DFT results

- HCl on Al-terminated RuAl(100) with 20.5 O atoms per nm² preadsorbed, A = 1.07 nm²: rev-vdW-DF2 (remark: the surface itself rearranges; the layer has a lower arrangement that the search missed; may include a further rebuilding of the surface) d_Cl–H of the adsorbed species 1.33 Å
- HCl* on Si-terminated t-MoSi2(112): rev-vdW-DF2 d_Cl–H of the adsorbed species 1.31 Å